{"compound": "reaction of [Hf(OH)2(H2O)6]²⁺ with HF in water to give [HfF(OH)(H2O)5]²⁺ and 2 H2O", "method": "r2SCAN-D4/SMD//B3LYP-D4 with no outer waters", "remark": "not checked against measurements, and ωB97M-V/SMD's mean absolute error on binding constants is 8.1 log units", "log10 equilibrium constant (25 °C)": 12.4}
{"compound": "aqueous speciation reaction [VO2Cl(H2O)3] + Cl⁻ + H⁺ = [VOCl2(OH)(H2O)2] + H2O", "method": "PBE0-D3(BJ)/SMD//B3LYP-D4 with no outer waters and a literature proton hydration energy", "remark": "not checked against measurements, and ωB97M-V/SMD's mean absolute error on binding constants is 8.1 log units", "log10 equilibrium constant (25 °C)": 6.3}